Calculated properties

K₂TeO₄ [I4/mmm, #139] by MACE-MPA-0 (machine-learned potential) → C44 22.80 GPa, Voigt-Reuss-Hill Poisson ratio ν_VRH 0.183, speed of sound (longitudinal, polycrystalline) 4.776 km/s, polycrystalline shear wave velocity 2.976 km/s, Debye temperature from elastic constants 386.6 K